Crystal  Symmetry  Case  Method  Remark  Result  measured
D022 VAl3  I4/mmm  -  DFT-PBEsol  -  unit-cell parameter a 3.738 Å; c-axis lattice parameter 8.246 Å  a = 3.78, c = 8.322 Å (tetragonal)
cubic PtN₂  No. 205  Mn replacing Pt (Mn(Pt)), Mn doping level: 6.25%  DFT-PBEsol  -  total magnetic moment per cell 3 Bohr magnetons; largest on-site spin moment 2.770 Bohr magnetons  -
monoclinic Cu₂HgSiSeTe₃(010) slab  No. 8  8.5 Å thick  HSEsol  doubtful: the cells may differ in a second way, such as a distortion that only some of them made, so their differences needn't come from the stated change  E_vac − E_VBM 5.8 eV  -
orthorhombic Pb₃ZnSTeSe₂  No. 38  -  DFT (r2SCAN)  doubtful: the cell and its end members may not have kept one structure  ΔH_mix relative to Pb₃ZnSTe₃ (Amm2) and Pb₃ZnSSe₃ (Amm2) 29.29 meV per atom  -
monoclinic Ta₂NbCoWMo₄  No. 8  -  DFT-PBEsol  -  mean density of states in a window of roughly ±0.4 eV centred on EF 0.741 states/eV per atom; degree of spin polarisation around EF 6.74 %; largest on-site spin moment 1.166 Bohr magnetons; ΔH_mix relative to Ta₂NbW₂Mo₄ (C2/m) and Ta₂NbCo₂Mo₄ (C2/m) 35.43 meV per atom  -
triclinic Ca₃SiO₄Br₂(010) slab  No. 2  14.6 Å thick  MACE-MPA-0 (machine-learned potential)  -  surface energy σ 0.4 J/m^2  -
monoclinic Ag₂HgSiSe₃Te  No. 8  -  DFT (LDA)  doubtful: it includes the strain energy of another functional's geometry  formation energy per atom -0.1 eV atom⁻¹  -
PbSnS2  Pmmn  (010) surface, 8.8 Å film  DFT (r2SCAN)  -  E_vac − E_VBM 4.1 eV  -
hexagonal MoCrC₂  No. 194  Nb replacing Cr (Nb(Cr)), 1/8 substitution  DFT-PBEsol  -  mean density of states in a window of roughly ±0.4 eV centred on EF 0.569 states/eV per atom  -
monoclinic TiNbCo₁₆  No. 12  -  mBEEF  doubtful: it includes the strain energy of another functional's geometry  formation energy per atom -0.1 eV atom⁻¹  -
hexagonal Ca₃NiAl₃Si₂  No. 189  -  r2SCAN+rVV10  -  formation energy per atom -0.5 eV atom⁻¹  -
Hf2Ta3  C2/m  (001) surface, 8.7 Å film  hybrid DFT (HSE06)  -  work function 3.4 eV  -